r2SCAN+U run on CsCoF3 (space group #194) finished: calculated direct band gap = 3.57 eV
PBE run on EuIr2B2 (space group #70) finished: total magnetic moment per atom = 1.4 μ_B/atom
r²SCAN run on ZrNbIr2Sn2 (space group #160) finished: atomic volume = 21 Å³/atom
r2SCAN+rVV10 run on technetium tetrachloride (TcCl4) (space group #61) finished: ΔH_f = -1.0 eV/atom
r²SCAN run on BaGeB2O6 (space group #1) finished: G = 48.2 GPa, tensile modulus = 121 GPa
r²SCAN run on NaCuTe (space group #215) finished: calculated density = 3.61 g cm⁻³, E_coh = 2.79 eV/atom
PBE run on PtBe (space group #198) finished: bulk modulus = 195 GPa
r²SCAN run on Li2YScO4 (space group P21/m) finished: ΔH_f = -3.2 eV/atom
HSE06 run on KLi2Bi (space group #225) finished: calculated direct band gap = 1.28 eV
HSE06 run on Cs3InBr6 (space group P21/c) finished: calculated direct band gap = 4.25 eV
r²SCAN run on Hf5Sn3C (space group #193) finished: ΔH_f = -0.6 eV/atom
r2SCAN+U run on Co2AsO3(AsO4) (space group #146), spin polarisation off finished: calculated band gap E_g = 2.4 eV
r²SCAN run on GaGeTe (space group R-3m) finished: calculated density = 5.21 g cm⁻³, E_hull (compound itself excluded from the hull) = -2 meV atom⁻¹, E_coh = 3.29 eV/atom [experiment: density = 5.3 g/cm³ (rhombohedral, directly measured, below X-ray density)]
r²SCAN run on ScAuSb (space group #194) finished: calculated density = 8.94 g cm⁻³, E_hull (compound itself excluded from the hull) = 58 meV atom⁻¹, E_coh = 4.08 eV/atom, density of states at the Fermi energy = 0.07 per eV per atom
r²SCAN run on KNbS2 (space group #194) finished: calculated density = 4.06 g cm⁻³, E_hull (compound itself excluded from the hull) = -9 meV atom⁻¹, E_coh = 4.70 eV/atom
r²SCAN run on Ti3TaC4 (space group #12) finished: calculated density = 7.44 g cm⁻³, E_hull (compound itself excluded from the hull) = 2 meV atom⁻¹, E_coh = 7.52 eV/atom, density of states at the Fermi energy = 0.22 per eV per atom